Simulation summary

Compound; Space group; System; Method; Remark; Result
Pm2YSi2; P4/mbm; -; DFT (r2SCAN); -; V/N 25.2 Å^3/atom
P-4m2 InGaP2(100) [zincblende (110)]/Amm2 BaTiO3(010); -; -; r2SCAN+rVV10 with HSE06 band edges; -; "valence band step from BaTiO3 to InGaP2 3.20 eV; conduction band step from BaTiO3 to InGaP2 1.46 eV"
Fm-3m CaS(100) with a Pm-3m K3OI(100) overlayer, coincidence cell 2; -; -; r2SCAN+rVV10; -; "interfacial work of separation 0.597 J m⁻²; shortest nearest-neighbor distance across the interface 2.24 Å; interface dipole Δ -2.22 eV"
P42/mnm TaO2(110) on P43212 ZnP2(001); -; -; r2SCAN+rVV10 with HSE06 band edges; this method failed a lab check: a barrier's change between two metals on one substrate; "n-type Schottky barrier 0.953 eV; p-type Schottky barrier 1.17 eV"
R-3 MgPdF6(0001)/P63/mmc WSe2(0001); -; -; r2SCAN+rVV10 with HSE06 band edges; -; "valence band step from WSe2 to MgPdF6 -3.62 eV; conduction band step from WSe2 to MgPdF6 -0.797 eV"
P63mc CdS(10-10)/Pbam Pb3O4(110); -; -; r2SCAN+rVV10 with HSE06 band edges; -; "valence band step from Pb3O4 to CdS -0.484 eV; conduction band step from Pb3O4 to CdS -0.0345 eV"
Fddd TiSi2(111) with a P63/mmc RhTe(10-10) overlayer; -; -; r2SCAN+rVV10; -; "interfacial work of separation 2.11 J m⁻²; shortest nearest-neighbor distance across the interface 2.28 Å; contact potential difference 0.231 eV"
Cr(110)/Ti-terminated 211 MAX-structured Ti2AlC(0001) interface; -; -; r2SCAN+rVV10; -; "interfacial work of separation 4.32 J m⁻²; min(W_sep, 2γ_metal) 4.32 J m⁻²; metal–substrate distance 2.42 Å"
F-43m GaP(110) with an I-42d CuGaSe2(110) overlayer; -; -; r2SCAN+rVV10; -; "interfacial work of separation 1.56 J m⁻²; shortest nearest-neighbor distance across the interface 2.20 Å; interface dipole Δ -0.00144 eV"
In7GaP8; F-43m; (100) surface plane; r2SCAN+rVV10; -; surface formation energy 1.11 J m⁻²
Fd-3m ZnAl2O4(110) with a Fm-3m Al(110) overlayer; -; -; r2SCAN+rVV10; this method failed a lab check: work of separation; interfacial work of separation 1.68 J m⁻²
Pm-3m TiRe(110) on Pm-3m TiTc(110); -; -; r2SCAN+rVV10; -; "interfacial work of separation 6.30 J m⁻²; shortest nearest-neighbor distance across the interface 2.61 Å; contact potential difference 0.167 eV"
SnS/WSe2 heterobilayer; -; -; HSE06 with r2SCAN's spin-orbit shift; -; "calculated band gap of WSe2 1.72 eV; calculated band gap of SnS 2.13 eV"
WSe2/Mo0.25W0.75S2 heterobilayer; -; -; r2SCAN+rVV10 with HSE06 band edges; this method failed a lab check: barrier for holes; valence band step from WSe2 to Mo0.25W0.75S2 -0.721 eV
Ba3La4O9; R3; -; DFT (r2SCAN); -; net magnetic moment μ 0.00 Bohr magnetons per atom
WC-type ZrTe; -; -; DFT (r2SCAN); -; calculated energy band gap 0.00 eV